ScTiNi<sub>4</sub> in F-43m; r2SCAN; reflectance at 450 nm: 56 %; reflectance at 550 nm: 61 %; reflectance at 633 nm: 75 %; reflectance at 650 nm: 75 %
In<sub>4</sub>GaBi in Immm; r2SCAN; CIELAB lightness: 92; a* value: 0.00; CIELAB b*: -1; metric chroma C*<sub>ab</sub>: 1
TaV4Mn5 in P4/mmm; r2SCAN; atomic volume: 13.6 Å³/atom
Ca3PN in Pm-3m; r2SCAN; shear modulus: 58.1 GPa; elastic modulus (E): 136 GPa; Poisson ratio (ν): 0.17; crystallographic density D<sub>x</sub>: 2.64 g/cm³; bulk modulus: 68.7 GPa; Ranganathan–Ostoja-Starzewski anisotropy index: 0.10
Ba3(VO)2(PO4)4 in P-1; r2SCAN; slope of E<sub>g</sub> versus pressure: 27.6 meV/GPa; computed band gap volume deformation potential: -1.54 eV; computed direct-gap volume deformation potential a<sub>V</sub>: -1.50 eV; bulk modulus: 55.8 GPa
La4GeAs2Se in P2/m; r²SCAN+rVV10; ħω_p (intraband, unscreened): 1.53 eV; lowest of the three principal unscreened plasma energies: 1.31 eV; first (lowest) plasmon energy: 10.77 eV; percentage of solar radiation absorbed by an opaque slab: 65 %; T<sub>lum</sub> (film thickness 10 nm): 50 %; spectral width of the hyperbolic regime: 0.00 eV
Li<sub>2</sub>PuSbS<sub>4</sub> in P2/m; r2SCAN; distance to the convex hull: 40 meV per atom; cohesive energy: 3.91 eV atom⁻¹; crystallographic density D<sub>x</sub>: 5.01 g/cm³; formation energy E<sub>f</sub> calculated with spin–orbit coupling (SOC): -1.302 eV atom⁻¹
Rb2InP in Amm2; r²SCAN+rVV10; distance to the convex hull: 64 meV per atom; cohesive energy: 2.34 eV atom⁻¹; crystallographic density D<sub>x</sub>: 3.55 g/cm³
SrIn3Bi2 in C2/m; r²SCAN+rVV10; ⟨q<sub>Bader</sub>⟩(Sr): 1.37 e; ⟨q<sub>Bader</sub>⟩(In): 0.08 e; ⟨q<sub>Bader</sub>⟩(Bi): -0.80 e
CaPtBr<sub>5</sub> in C2/c; r²SCAN+rVV10; interband contribution to ε<sub>2</sub> at 0.5 eV: 0.15; interband contribution to ε<sub>2</sub> at 0.75 eV: 0.03; interband contribution to ε<sub>2</sub> at 1 eV: 0.11; interband contribution to ε<sub>2</sub> at 1.25 eV: 0.39; interband contribution to ε<sub>2</sub> at 1.5 eV: 0.57; interband contribution to ε<sub>2</sub> at 2 eV: 0.96
GaSbO4 in I41md; r2SCAN; slope of E<sub>g</sub> versus pressure: 48.6 meV/GPa; computed band gap volume deformation potential: -10.3 eV; computed direct-gap volume deformation potential a<sub>V</sub>: -10.3 eV; bulk modulus: 211 GPa
LaMg<sub>3</sub>Co in P2<sub>1</sub>/m; r2SCAN; real part of the dielectric constant at a wavelength of 633 nm: -8.1; absorptive part ε<sub>2</sub> of the complex permittivity for 633 nm light: 24
SrNiCuSi in P-6m2; r2SCAN; ħω_p (intraband, unscreened): 5.04 eV; lowest of the three principal unscreened plasma energies: 1.65 eV; first (lowest) plasmon energy: 12.29 eV; plasmonic quality factor −ε<sub>1</sub>/ε<sub>2</sub> at 633 nm: 0.43; percentage of solar radiation absorbed by an opaque slab: 41 %; T<sub>lum</sub> (film thickness 10 nm): 46 %
PbNpBr<sub>6</sub> in C2/m; r²SCAN+rVV10; magnitude of the spin contribution to the neptunium magnetic moment in the presence of SOC: 2.81 Bohr magnetons; net spin moment with SOC: 2.88 μB per formula unit
C17H11NO4 in P-1; r²SCAN+rVV10; per-atom electron population of the occupied C(2p) states: 2.7; occupied C 2p band centre relative to the VBM: -4.55 eV; per-atom electron population of the occupied H(1s) states: 0.7; occupied H 1s band centre relative to the VBM: -5.12 eV; per-atom electron population of the occupied O(2p) states: 4.5; occupied O 2p band centre relative to the VBM: -3.07 eV
C<sub>12</sub>H<sub>15</sub>Cl<sub>2</sub>O<sub>4</sub>P in P2<sub>1</sub>; r²SCAN+rVV10 shifted to the HSE06 gap; refractive index extrapolated to infinite wavelength: 1.67; electronic dielectric constant: 2.80; n(589 nm): 1.70; static electronic birefringence: 0.099; birefringence at a wavelength of 589 nm: 0.110; reciprocal dispersive power: 33